* RhIn6Sb2 (No. 189): r2SCAN+rVV10 Bader volume averaged over Rh sites 21.3 Å^3, Bader volume averaged over In sites 22.6 Å^3, Bader volume averaged over Sb sites 31.2 Å^3
* In5Bi (No. 65): r2SCAN Bader volume averaged over In sites 26.8 Å^3, Bader volume averaged over Bi sites 32.6 Å^3
* CrZn12 (I4/mmm): r2SCAN Bader volume averaged over Cr sites 15.3 Å^3, Bader volume averaged over Zn sites 14.5 Å^3
* KMnMo2O8 (P-1): r2SCAN+U Bader volume averaged over K sites 20.3 Å^3, Bader volume averaged over Mn sites 7.8 Å^3, Bader volume averaged over Mo sites 11.2 Å^3, Bader volume averaged over O sites 17.5 Å^3
* C9H5N3S (No. 2): r2SCAN+rVV10 Bader volume averaged over C sites 9.8 Å^3, Bader volume averaged over H sites 6.3 Å^3, Bader volume averaged over N sites 15.0 Å^3, Bader volume averaged over S sites 25.8 Å^3
* AgZn2Ga3 (No. 70): r2SCAN Bader volume averaged over Ag sites 19.0 Å^3, Bader volume averaged over Zn sites 15.2 Å^3, Bader volume averaged over Ga sites 17.1 Å^3
* Mg2Pt6B (No. 123): r2SCAN Bader volume averaged over Mg sites 5.3 Å^3, Bader volume averaged over Pt sites 19.6 Å^3, Bader volume averaged over B sites 4.9 Å^3
* Zn2Si2SbAs3 (No. 5): r2SCAN Bader volume averaged over Zn sites 16.4 Å^3, Bader volume averaged over Si sites 15.9 Å^3, Bader volume averaged over Sb sites 32.6 Å^3, Bader volume averaged over As sites 28.6 Å^3
* BiMnRhO6 (P42nm): r2SCAN+U Bader volume averaged over Bi sites 12.9 Å^3, Bader volume averaged over Mn sites 7.2 Å^3, Bader volume averaged over Rh sites 11.3 Å^3, Bader volume averaged over O sites 11.8 Å^3
* C8H7Br2NO (P21/c): r2SCAN+rVV10 Bader volume averaged over C sites 9.6 Å^3, Bader volume averaged over H sites 5.4 Å^3, Bader volume averaged over O sites 16.9 Å^3, Bader volume averaged over N sites 15.5 Å^3, Bader volume averaged over Br sites 33.2 Å^3
* C24H22N4O8S2 (No. 2): r2SCAN+rVV10 Bader volume averaged over C sites 10.0 Å^3, Bader volume averaged over H sites 4.9 Å^3, Bader volume averaged over O sites 18.9 Å^3, Bader volume averaged over N sites 14.1 Å^3, Bader volume averaged over S sites 5.8 Å^3
* Sc2PtAl (Pmm2): r2SCAN Bader volume averaged over Sc sites 11.3 Å^3, Bader volume averaged over Pt sites 30.0 Å^3, Bader volume averaged over Al sites 21.2 Å^3
* KAgHfTe3 (No. 11): r2SCAN+rVV10 Bader volume averaged over K sites 21.7 Å^3, Bader volume averaged over Ag sites 21.1 Å^3, Bader volume averaged over Hf sites 15.0 Å^3, Bader volume averaged over Te sites 41.3 Å^3
* Ca12MgCu6 (No. 204): r2SCAN Bader volume averaged over Ca sites 19.9 Å^3, Bader volume averaged over Mg sites 84.2 Å^3, Bader volume averaged over Cu sites 40.1 Å^3
* Au4AlP10 (No. 160): r2SCAN Bader volume averaged over Au sites 22.8 Å^3, Bader volume averaged over Al sites 7.0 Å^3, Bader volume averaged over P sites 18.4 Å^3
* TbOF (R-3m): r2SCAN Bader volume averaged over Tb sites 13.5 Å^3, Bader volume averaged over O sites 14.0 Å^3, Bader volume averaged over F sites 12.4 Å^3